First-principles data

With DFT-r2SCAN, we obtain for a (0001) slab of Ca2Ti3O8 (space group R-3m, No. 166) a surface energy of 1.0 J/m².
Calculations on a (10-12) slab of CsHg2AlSe4 (space group P3121, No. 152) with DFT-r2SCAN yield a surface energy of 0.2 J/m².
With r2SCAN+rVV10, we obtain for a (10-1) slab of ordered CdIn3SnAs0.5P4.5 (space group P2, No. 3) a surface energy of 0.9 J/m².
Calculations on a (111) slab of Ni4Bi3 (space group Cmcm, No. 63) (treated as non-magnetic) with r2SCAN+rVV10 yield a surface energy of 0.9 J/m².
Calculations on a (22-1) slab of NaGeTaO5 (space group C2/c, No. 15) with r2SCAN+rVV10 yield a surface energy of 1.4 J/m².
Calculations on a (10-14) slab of Pd3S2 (space group R32, No. 155) with DFT-r2SCAN yield a surface energy of 0.6 J/m².
With r2SCAN+rVV10, we obtain for a (110) slab of Cs3AsTe3 (space group P21/m, No. 11) a surface energy of 0.2 J/m².
With r2SCAN+rVV10, we obtain for a (10-10) slab of LiPbAt3 (space group P3m1, No. 156) (remark: perhaps lowered by a distortion) a surface energy of 0.2 J/m².
Calculations on a (211) slab of Zr3Zn3N (space group Fd-3m, No. 227) with DFT-r2SCAN yield a surface energy of 1.9 J/m².
With r2SCAN+rVV10, we obtain for the (130) surface of Cs2AgTaTe4 (space group C2) a surface energy of 0.2 J/m².
Calculations on a (111) slab of Ta8MoGa2Sn (space group P42/mmc, No. 131) with DFT-r2SCAN yield a surface energy of 2.2 J/m².
With DFT-r2SCAN, we obtain for a (001) slab of BaMgPt2O6 (space group C2/m, No. 12) (remark: may be polar) a surface energy of 1.6 J/m².
Calculations on a (11-20) slab of AlGeP (space group P3m1, No. 156) with DFT-r2SCAN yield a surface energy of 1.1 J/m².
Calculations on a (11-20) slab of NaLiYScSeS3 (space group R3m, No. 160) with DFT-r2SCAN yield a surface energy of 0.8 J/m².
Calculations on the (10-12) surface of Y3Ta3OsIr4PtSb6 (space group P-62m) with DFT-r2SCAN yield a surface energy of 1.0 J/m².
With DFT-r2SCAN, we obtain for a (101) slab of Zr6N5 (space group I4/mmm, No. 139) a surface energy of 1.8 J/m².
Calculations on the (001) surface of Tl2PdAs2Se5 (space group C2/c) with r2SCAN+rVV10 yield a surface energy of 0.3 J/m².
With DFT-r2SCAN, we obtain for a (100) slab of Rb2TiMo3O12 (space group C2, No. 5) a surface energy of 0.1 J/m².
With r2SCAN+rVV10, we obtain for a (100) slab of Zn7(CN2)6(OH)F (space group Cm, No. 8) a surface energy of 0.7 J/m².
With DFT-r2SCAN, we obtain for a (001) slab of PtBe2 (space group I4/mmm, No. 139) a surface energy of 1.5 J/m².
Calculations on a (001) slab of matlockite-type NdOCl with DFT-r2SCAN yield a surface energy of 0.3 J/m².
With DFT-r2SCAN, we obtain for a (001) slab of stannite CuZn2GaSe4 (space group I-42m, No. 121) a surface energy of 0.6 J/m².
Calculations on the (100) surface of Ba8HfTi7O24 (space group I4mm) with DFT-r2SCAN yield a surface energy of 1.1 J/m².
With DFT-r2SCAN, we obtain for the (11-20) surface of Pb3Sb4O9 (space group R3c) a surface energy of 0.4 J/m².
Calculations on a (2-1-13) slab of TlCu3In6SiTe13 (space group R3, No. 146) with r2SCAN+rVV10 (remark: may be polar) yield a surface energy of 0.5 J/m².
Calculations on a (100) slab of AlVO2(OH)2 (space group C2/m, No. 12) with r2SCAN+rVV10 yield a surface energy of 0.7 J/m².
Calculations on a (210) slab of Ba4HfAs4 (space group P-43n, No. 218) with r2SCAN+rVV10 (remark: may be polar) yield a surface energy of 0.8 J/m².
With DFT-r2SCAN, we obtain for a (211) slab of AgMgF5 (space group Imma, No. 74) a surface energy of 0.6 J/m².
Calculations on a (112) slab of AgZn2AlO4 (space group I-42m, No. 121) with DFT-r2SCAN yield a surface energy of 1.2 J/m².
With DFT-PBEsol, we obtain for a (110) slab of Zr3Cu2AlN (space group Fd-3m, No. 227) a surface energy of 2.1 J/m².
With DFT-PBEsol, we obtain for a (110) slab of Ba2Pd (space group P4/mmm, No. 123) a surface energy of 0.4 J/m².
With r2SCAN+rVV10, we obtain for a (01-11) slab of OsPt2 (space group P-3m1, No. 164) a surface energy of 2.4 J/m².